DFT results

| crystal | case | functional | remark | result |
|---|---|---|---|---|
| reaction Ru(acac)2* + O* → Ru(acac)* + CH3C(O)2CHC(CH3)O* on Ru(10-15) | acac: acetylacetonate | harmonic transition-state theory on optB88-vdW//rev-vdW-DF2 | the same calculation in rev-vdW-DF2 missed its lab check on barriers; a much lower path may exist | log10 of the forward rate constant in s⁻¹ (200 °C, per site at unit coverages) -13.7; log10 of the forward rate constant in s⁻¹ (300 °C, per site at unit coverages) -9.2; log10 of the forward rate constant in s⁻¹ (400 °C, per site at unit coverages) -6.0; log10 of the backward rate constant in s⁻¹ (300 °C, per site at unit coverages) -4.0 |
| H-transfer step from adsorbed MoO(OH)F2 to the Mo(110) surface, MoO(OH)F2* → MoO2F2* + H* | - | harmonic transition-state theory on optB88-vdW//rev-vdW-DF2 | the same calculation in rev-vdW-DF2 missed its lab check on barriers | log10 of the forward rate constant in s⁻¹ (200 °C) 6.4; log10 of the forward rate constant in s⁻¹ (300 °C) 7.6; log10 of the forward rate constant in s⁻¹ (400 °C) 8.4; log10 of the backward rate constant in s⁻¹ (300 °C, per site at unit coverages) -2.1 |
| the reaction BH* → B* + H* on Rh(111) | - | harmonic transition-state theory on RPBE//rev-vdW-DF2 | - | log10 of the forward rate constant in s⁻¹ (200 °C) 7.1; log10 of the forward rate constant in s⁻¹ (300 °C) 8.2; log10 of the forward rate constant in s⁻¹ (400 °C) 8.9; log10 of the backward rate constant in s⁻¹ (300 °C, per site at unit coverages) 10.5 |